Computed values

Formula; Space group; Theory; Refractive indices for light polarised (along a); Refractive indices for light polarised (along b); Refractive indices for light polarised (along c)
orthorhombic RbOH·H2O; Cmc21, No. 36; DFT (r2SCAN); 1.554; 1.508; 1.498